{"formula": "W at the coincidence-site interface formed by joining Rh(111) to Ti(0001)", "case": "most stable site, one solute atom per 1.00 nm², matched at 16:13 surface cells, rotated by 13.9°, Ti strained by 1.6% and 1.6%", "xc": "r2SCAN", "remark": "an idealized interface, with no sites tried inside the Ti", "d_min(W-Rh) at the W solute [Å]": 2.65, "Bader charge of the W solute [e]": 1.14, "Hirshfeld magnetic moment of the tungsten solute [Bohr magnetons]": 0.00, "Voronoi cell volume of the W solute [Å^3]": 13.7}